A surface Ga atom (bonded to 3 As, and to Cl of the adsorbate; 0.2 Å below the adsorbate-free surface's top heavy atom) beside reacted SiHCl3 (split into Cl2HSi (on As) and Cl (on Ga)) on bare GaAs(110) (coverage 0.74 per nm²) was studied in HSE06 ΔSCF on r2SCAN+rVV10 geometries (remark: its lab check passed, but had no case like this; other products may be lower), where its Ga 2p3/2 binding energy shift relative to the substrate peak equals 0.17 eV.